Calculated properties

| Formula | Symmetry | Functional | Volume [Å3/atom] |
|---|---|---|---|
| Hg2Ag4Cl5Br | P3m1 | DFT-PBE | 32.1 |